diamond cubic Si (Fd-3m), As on Si's site next to interstitial Cl, net spin 1 μB at charge +1 and 0 μB at charge 0, in a metastable form at charge +1 by r²SCAN (remark: it has rearranged away from the named sites; one charge is never the lowest (negative U); one charge would lose its carrier to a band; such barriers missed their lab check, and real ones can be far lower) -> classical capture barrier from the configuration-coordinate curves (hole capture at charge 0) 0.08 eV
monoclinic HfO2, (F_O + Ba_Hf) complex, on the O site with 3 Hf neighbours at a mean 2.08 Å, net spin 0 μB at charge +1 and 1 μB at charge 0 by r²SCAN (remark: one charge is never the lowest (negative U); from an extrapolated curve; such values missed their lab check) -> relaxation energy (charge +1, from the geometry of charge 0) 4.05 eV, Huang Rhys factor (charge +1, from the geometry of charge 0) 99
CuBr(110) facet, reaction Cu* + Br* + Hacac(g) → Cu(acac)* + HBr(g) at a top Cu atom (originally bonded to 3 Br), 1.78 nm² cell by HSE06-D3(BJ)//r2SCAN+rVV10 (remark: not checked against measurements; the whole slab distorted, so it may not be the real surface) -> reaction energy of the ligand's uptake 1.30 eV
perovskite SrZrO3 with 1 Sc for Zr and 1 interstitial H in 8 formula units, lowest arrangement found, stress-free, space group P1, pseudocubic axes a ≤ b ≤ c, single domain at 0 K and fixed strain by LDA (remark: not checked against measurements; the cell is polar, so this may be a frozen ferroelectric's response) -> permittivity between fields of ±1 MV/cm (along c) 34.1, polarization induced by 1 MV/cm (along c, in the stiffer sense) 2.92 μC/cm², energy density stored at 1 MV/cm (along c, in the stiffer sense) 1.46 J/cm³, polarization induced by 1 MV/cm (along c, in the softer sense) 2.93 μC/cm², energy density stored at 1 MV/cm (along c, in the softer sense) 1.48 J/cm³